First-principles data

Calculations on the (111) surface plane of Pd3In (#221) (thickness t = 6.8 Å) with PET-MAD-S 1.6 (machine-learned potential) yield a surface energy of 1.30 J/m².